Calculated properties

r2SCAN with spin–orbit coupling gives n-type carriers in YWN3 (space group Ama2) a S (300 K, doping 1e+18 cm⁻³) of -546 μV K⁻¹, a S (300 K, doping 1e+19 cm⁻³) of -348 μV K⁻¹, a S (300 K, doping 1e+20 cm⁻³) of -158 μV K⁻¹ and a S (300 K, doping 1e+21 cm⁻³) of -25 μV K⁻¹.
HSE06 with spin–orbit coupling gives hole carriers in AuSbTe (space group C2/c) a S (300 K, doping 1e+18 cm⁻³) of 576 μV K⁻¹, a S (300 K, doping 1e+19 cm⁻³) of 380 μV K⁻¹, a S (300 K, doping 1e+20 cm⁻³) of 190 μV K⁻¹ and a S (300 K, doping 1e+21 cm⁻³) of 43 μV K⁻¹.
HSE06 with spin–orbit coupling predicts that n-type carriers in SrYAgSe2S (space group Cmcm) has a S (300 K, doping 1e+18 cm⁻³) of -437 μV K⁻¹, a S (300 K, doping 1e+19 cm⁻³) of -245 μV K⁻¹, a S (300 K, doping 1e+20 cm⁻³) of -90 μV K⁻¹ and a S (300 K, doping 1e+21 cm⁻³) of -27 μV K⁻¹.
HSE06 with spin–orbit coupling gives hole carriers in ZnGa2S4 (zinc thiogallate) (space group P-42m) a S (300 K, doping 1e+18 cm⁻³) of 618 μV K⁻¹, a S (300 K, doping 1e+19 cm⁻³) of 421 μV K⁻¹, a S (300 K, doping 1e+20 cm⁻³) of 232 μV K⁻¹ and a S (300 K, doping 1e+21 cm⁻³) of 94 μV K⁻¹.
r2SCAN with spin–orbit coupling predicts that n-type carriers in In2S3 (indium sulfide) (space group I4_1/amd) has a S (300 K, doping 1e+18 cm⁻³) of -282 μV K⁻¹, a S (300 K, doping 1e+19 cm⁻³) of -113 μV K⁻¹ and a S (300 K, doping 1e+20 cm⁻³) of -30 μV K⁻¹.
r2SCAN with spin–orbit coupling gives n-type carriers in Ag3Ga(PO4)2 (space group C2/m) a S (300 K, doping 1e+18 cm⁻³) of -406 μV K⁻¹, a S (300 K, doping 1e+19 cm⁻³) of -215 μV K⁻¹ and a S (300 K, doping 1e+20 cm⁻³) of -70 μV K⁻¹.
r2SCAN with spin–orbit coupling predicts that n-type carriers in alpha-calcium zinc phosphate has a S (300 K, doping 1e+18 cm⁻³) of -411 μV K⁻¹, a S (300 K, doping 1e+19 cm⁻³) of -219 μV K⁻¹ and a S (300 K, doping 1e+20 cm⁻³) of -72 μV K⁻¹.
r2SCAN with spin–orbit coupling predicts that n-type carriers in Ga4As3N (space group P-43m) (remark: The undoped crystal's own electrons and holes change the coefficient by 10 μV/K or more up to 10²⁰ per cm³ at 300 K, up to 10²⁰ at 600 K and up to 10²⁰ at 900 K, and the second set's often at heavier doping and lower temperature too. Those values, of which some even have their sign reversed, hang on the overlap, and on giving electrons and holes the same relaxation time. r2SCAN can close a real gap. HSE06 gives these bands no gap) has a S (300 K, doping 1e+18 cm⁻³) of 11 μV K⁻¹, a S (300 K, doping 1e+19 cm⁻³) of 10 μV K⁻¹ and a S (300 K, doping 1e+20 cm⁻³) of -4 μV K⁻¹.
r2SCAN with spin–orbit coupling predicts that holes in Ba(BF4)2 (space group C2/m) (remark: The holes are so heavy that they may hop rather than move in bands, which the calculation assumes) has a S (300 K, doping 1e+18 cm⁻³) of 800 μV K⁻¹, a S (300 K, doping 1e+19 cm⁻³) of 601 μV K⁻¹, a S (300 K, doping 1e+20 cm⁻³) of 403 μV K⁻¹ and a S (300 K, doping 1e+21 cm⁻³) of 205 μV K⁻¹.
HSE06 with spin–orbit coupling gives hole carriers in YIr4B4 (space group P4_2/n) a S (300 K, doping 1e+18 cm⁻³) of 10 μV K⁻¹, a S (300 K, doping 1e+19 cm⁻³) of 10 μV K⁻¹, a S (300 K, doping 1e+20 cm⁻³) of 9 μV K⁻¹ and a S (300 K, doping 1e+21 cm⁻³) of 0 μV K⁻¹.
r2SCAN with spin–orbit coupling gives n-type carriers in Y2SiO5 (yttrium orthosilicate) (space group Pnma) a S (300 K, doping 1e+18 cm⁻³) of -461 μV K⁻¹, a S (300 K, doping 1e+19 cm⁻³) of -275 μV K⁻¹, a S (300 K, doping 1e+20 cm⁻³) of -158 μV K⁻¹ and a S (300 K, doping 1e+21 cm⁻³) of -111 μV K⁻¹.
r2SCAN with spin–orbit coupling predicts that hole carriers in SrO2 (strontium peroxide) (space group Pnma) has a S (300 K, doping 1e+18 cm⁻³) of 682 μV K⁻¹, a S (300 K, doping 1e+19 cm⁻³) of 484 μV K⁻¹, a S (300 K, doping 1e+20 cm⁻³) of 296 μV K⁻¹ and a S (300 K, doping 1e+21 cm⁻³) of 146 μV K⁻¹.